rev-vdW-DF2 predicts that the reaction RhCl(CO)2* + O* → RhCl(CO)* + CO2* on Rh(211) (remark: this method missed its lab check; the saddle is only one stage's, and another may be higher; DFT didn't follow the whole path) has an activation energy relative to the separately adsorbed reactants of 1.18 eV. rev-vdW-DF2 predicts that the reaction MoH2* + H* → MoH* + H2* on Mo(321) (remark: this method missed its lab check; only an estimate, as no saddle converged) has an activation energy relative to the separately adsorbed reactants of 1.18 eV. rev-vdW-DF2 predicts that the elementary step BF(ads) + H(ads) → HF(ads) + B(ads) on Ru(0001) (remark: this method missed its lab check) has an activation energy relative to the separately adsorbed reactants of 2.47 eV. RPBE//rev-vdW-DF2 predicts that the reaction H2O* + O* → 2 OH* on Si-terminated C54-TiSi2(111) has an activation energy relative to the separately adsorbed reactants of 0.12 eV.